Simulation summary

According to r2SCAN+rVV10, the etch step CF4(g) → CF3 (on 3 Ti) + F (on 3 Ti) (CF4 breaking its C-F bond) on bare TiN(111) with Ti as the outermost layer (surface area of 0.93 nm² per cell) (remark: r2SCAN+rVV10's magnetism here may be an artefact) has a F-C distance at the transition state (a bond that the reaction breaks) of 1.65 Å and a lower bound on the transition state's imaginary frequency of 575 cm-1.